Simulation summary

Calculations on a (001) slab of As4In2SnZn (I-42m) (outermost layer a half-occupied layer of In, subsurface 2 As, from the bulk band edges) with HSE yield a CBM depth below vacuum of 4.17 eV.

Calculations on a (310) slab of Bi12O20Sn (I23) (outermost layer Bi (out of Bi2O4), subsurface a half-occupied layer of O, O, 2 O, a half-occupied layer of O, BiO4 (out of Bi2O4) and Bi2O, from the bulk band edges) with HSE yield a CBM depth below vacuum of 2.26 eV.

With HSE, we obtain for a (110) slab of F6Li2Sn (P42/mnm) (outermost layer F (out of 3 F), subsurface 2 F (out of 3 F) and Li4Sn2F6, from the bulk band edges) a CBM depth below vacuum of 4.25 eV.

Calculations on the (001) surface of Cu2MgGeSe4 (I-42m) (ending in half a plane of Cu over 2 Se, from the bulk band edges) with HSE yield a CBM depth below vacuum of 4.15 eV.

Calculations on a (110) slab of AgGaO2 (Pna21) (outermost layer Ag, subsurface Ag and O, from the bulk band edges) with HSE yield a CBM depth below vacuum of 4.51 eV.

With HSE, we obtain for a (110) slab of Gd2HfO5 (Cmcm) (outermost layer 3 O, subsurface Hf, from the bulk band edges) a CBM depth below vacuum of 1.20 eV.

With r²SCAN, we obtain for a (100) slab of Mg6O8Ti (Fm-3m) (outermost layer Mg2TiO4, subsurface O, from the bulk band edges) a CBM depth below vacuum of 1.94 eV.

Calculations on a (011) slab of BiNbO4 (P-1) (outermost layer O, subsurface O, O and Nb, from the bulk band edges) with r²SCAN yield a CBM depth below vacuum of 4.85 eV.

With r²SCAN, we obtain for a (111) slab of cubic Gd2O3 (outermost layer 3 O, subsurface 3 O and 3 O, from the bulk band edges) a CBM depth below vacuum of 1.85 eV. Measurements on Gd2O3 (Ia-3) find an electron affinity of 2.5 eV.

With HSE, we obtain for a (041) slab of BaN2V (Cmce) (outermost layer Ba, subsurface a half-occupied layer of N and 2 N, from the bulk band edges) a CBM depth below vacuum of 0.83 eV.

With HSE, we obtain for the (001) surface of Ta3N5 (Cmcm) (ending in half a plane of TaN over N, from the bulk band edges) a CBM depth below vacuum of 3.59 eV.

With r2SCAN+U, we obtain for a (010) slab of La3MoO7 (P212121) (outermost layer O, subsurface O (out of 3 O), a half-occupied layer of La2Mo2, 2 O (out of 3 O), La4O6, O, 3 O and La2Mo2, from the bulk band edges) a CBM depth below vacuum of 2.70 eV.

With r²SCAN, we obtain for a (001) slab of Bi2O7Te2 (C2/m) (outermost layer a half-occupied layer of O, subsurface Te, from the bulk band edges) a CBM depth below vacuum of 2.37 eV.

Calculations on a (100) slab of Au5O2Rb7 (Immm) (outermost layer Au5O2Rb7, subsurface Au5O2Rb7, from the bulk band edges) with HSE yield a CBM depth below vacuum of 2.20 eV.

With HSE, we obtain for a (20-1) slab of IInTe (P21/c) (outermost layer I, subsurface Te and In, from the bulk band edges) a CBM depth below vacuum of 4.20 eV.

With HSE, we obtain for the (110) surface of NiRhBO5 (Cc) (ending in Ni over O, from the bulk band edges) a CBM depth below vacuum of 6.35 eV.

With r²SCAN, we obtain for a (001) slab of Na2O10Te2U (C2/m) (outermost layer O, subsurface Te, from the bulk band edges) a CBM depth below vacuum of 4.26 eV.

With r²SCAN, we obtain for a (100) slab of B3LiN6Sr4 (Im-3m) (outermost layer a half-occupied layer of Sr, subsurface N, from the bulk band edges) (remark: The ionisation energy lies outside the usual range, so it may be wrong) a CBM depth below vacuum of -1.00 eV.

Calculations on a (010) slab of CuF6Sn (P-1) (outermost layer F, subsurface 2 F, from the bulk band edges) with r²SCAN yield a CBM depth below vacuum of 7.27 eV.

Calculations on the (110) surface of CoCr2Se4 (C2/m) (ending in Se over Cr, from the bulk band edges) with r²SCAN yield a CBM depth below vacuum of 5.08 eV.

Calculations on a (100) slab of Al2MgO4 spinel (outermost layer a half-occupied layer of Mg, subsurface 2 O, from the bulk band edges) with HSE yield a CBM depth below vacuum of 0.34 eV.

Calculations on a (01-12) slab of Ca2O6SbY (R-3) (outermost layer CaO, subsurface CaO, from the bulk band edges) with HSE yield a CBM depth below vacuum of 0.03 eV.

With r2SCAN+rVV10, we obtain for a (100) slab of Al4As3Sb (P-43m) (outermost layer a half-occupied layer of Al, subsurface 2 As, from the bulk band edges) a CBM depth below vacuum of 4.65 eV.

Calculations on a (30-1) slab of CdHgSe2 (Cm) (outermost layer a half-occupied layer of CdHgSe2, subsurface CdHgSe2, from the bulk band edges) with r2SCAN+rVV10 yield a CBM depth below vacuum of 5.71 eV.

With r²SCAN, we obtain for a (010) slab of Al4GaP5 (Imm2) (outermost layer GaP, subsurface AlP, from the bulk band edges) a CBM depth below vacuum of 4.02 eV.

With r²SCAN, we obtain for a (10-1) slab of Ca2GaO6Ru (P21/c) (outermost layer a half-occupied layer of O, subsurface a half-occupied layer of O and O, from the bulk band edges) a CBM depth below vacuum of 5.04 eV.

With HSE, we obtain for a (-212) slab of Ge7Si25 (P1) (outermost layer Ge2Si14, subsurface Ge5Si11, from the bulk band edges) a CBM depth below vacuum of 4.13 eV.

Calculations on the (100) surface of CaMnF6 (Fm-3m) (ending in F over CaMnF4, from the bulk band edges) with r2SCAN+U yield a CBM depth below vacuum of 5.83 eV.

With r²SCAN, we obtain for a (111) slab of MgAgAs-type GePtTi (outermost layer Ti, subsurface Pt, from the bulk band edges) a CBM depth below vacuum of 2.77 eV.

With r²SCAN, we obtain for a (100) slab of Ca2Nb2O7 (P21) (outermost layer a half-occupied layer of O, subsurface Nb, from the bulk band edges) a CBM depth below vacuum of 3.15 eV.

Calculations on a (010) slab of CdCu2GeS3Se (Cm) (outermost layer a half-occupied layer of CuS, subsurface CdGeSeS, from the bulk band edges) with r²SCAN yield a CBM depth below vacuum of 5.07 eV.

With r²SCAN, we obtain for a (10-10) slab of O4PTl3 (P63) (outermost layer Tl, subsurface O, from the bulk band edges) a CBM depth below vacuum of 2.26 eV.